Computed values

We ran r2SCAN+rVV10 on a C atom (in C4H12NO3Si; bonded to 3 H and O) of the adsorbed product of the step O-SiMe2(NMe2)* + O3 → O-SiMe(NMe2)(OOOMe)* (earlier: SiMe2(NMe2)2 binds at O-H and loses NMe2 as HNMe2) on silanol-terminated SiO2 (α-cristobalite, (101) face) with 4.9 single ≡Si–OH sites per nm² (coverage 0.61 per nm²) (remark: the product may have lower forms) and found that its C–H bond length is 1.09 angstrom, its C–O bond length is 1.43 angstrom and its Δz above the uppermost heavy atom of the adsorbate-free surface is 1.3 angstrom.

We ran r2SCAN+rVV10 on a C atom (in CH3; bonded to 3 H, and to Si of the surface) of reacted AlMe3 (split into C2H6AlCl (with Cl from the slab, on Cl) and CH3 (on Si)) on (100)-oriented Si0.5Ge0.5 in the 2×1 dimer reconstruction with one chemisorbed Cl at every dimer atom (coverage 0.82 per nm²) (remark: one random arrangement of the alloy; other products may be lower) and found that its C–H bond length is 1.09 angstrom, its d(C–Si_surf) is 1.86 angstrom and its Δz above the uppermost heavy atom of the adsorbate-free surface is -0.2 angstrom.

When a C atom (bonded to 3 H and C) of intact adsorbed HNEtMe on hydroxylated monoclinic HfO2(-111), with 2.3 terminal OH and 2.3 bridging OH per nm² (coverage 0.76 per nm²) is calculated with r2SCAN+rVV10, the C–H bond length is 1.09 angstrom, the C–C bond length is 1.51 angstrom and the Δz above the uppermost heavy atom of the adsorbate-free surface is 1.9 angstrom.

We ran r2SCAN+rVV10 on a C atom (bonded to H, 2 C and Ru; one of 5 alike) of intact adsorbed RuCpEt(CO)2 on clean W(110) surface (coverage 0.88 per nm²) and found that its C–H bond length is 1.08 angstrom, its C–C bond length is 1.43 angstrom, its C–Ru bond length is 2.22 angstrom and its Δz above the uppermost heavy atom of the adsorbate-free surface is 4.3 angstrom.

When a C atom (in C2H5; bonded to 2 H and C, and to Pt of the surface) of the adsorbed product of the step ZnEt2 → ZnEt* + Et* on clean Pt(111) surface (coverage 0.94 per nm²) is calculated with r2SCAN+rVV10 (remark: the program warned about the relaxation's electronic state; the product may have lower forms), the C–H bond length is 1.09 angstrom, the C–C bond length is 1.51 angstrom, the d(C–Pt_surf) is 2.07 angstrom and the Δz above the uppermost heavy atom of the adsorbate-free surface is 2.3 angstrom.

When a C atom (bonded to 3 H and Si; one of 2 alike) of intact adsorbed SiMe2Cl2 on clean (010)-oriented NiSi surface (Pnma convention, b shorter than a and c) (coverage 0.89 per nm²) is calculated with r2SCAN+rVV10 (remark: the thin slab distorts; the surface is metastable, as it has a lower form; at best metastable, as a reacted form is lower), the C–H bond length is 1.09 angstrom, the C–Si bond length is 1.84 angstrom and the Δz above the uppermost heavy atom of the adsorbate-free surface is 3.6 angstrom.

When a C atom (in C2H6In; bonded to 3 H and In; one of 2 alike) of the adsorbed product of the step Ge-H* + InMe3 → Ge-InMe2* + CH4 on Ge(100)-(2×1) with two H atoms per dimer, one at each end (coverage 0.78 per nm²) is calculated with r2SCAN+rVV10 (remark: the product may have lower forms), the C–H bond length is 1.09 angstrom, the C–In bond length is 2.16 angstrom and the Δz above the uppermost heavy atom of the adsorbate-free surface is 2.7 angstrom.

We ran r2SCAN+rVV10 on a C atom (in C2H5; bonded to 3 H and C) of reacted AlEt3 (split into C4H10Al (on O) and C2H5 (on Zn)) on ZnO(0001) (wurtzite, hydroxylated, 5.6 bridging OH/nm²) (coverage 0.92 per nm²) (remark: the slab has an unscreened polarization field; other products may be lower) and found that its C–H bond length is 1.10 angstrom, its C–C bond length is 1.53 angstrom and its Δz above the uppermost heavy atom of the adsorbate-free surface is 1.4 angstrom.